HSE06 gives the Y_Zr–Hf_Zr complex in baddeleyite (zirconia) (charge +1, spin 1, about C1 symmetry, nucleus: Zr with 7 O at 2.09 to 2.18 Å, 2.18 Å from the atom with the most spin) (remark: the isotropic part is numerically unsure by about 3 MHz; the isotropic part lacks core polarization) a ⁹¹Zr isotropic hyperfine coupling constant of 12.2 MHz.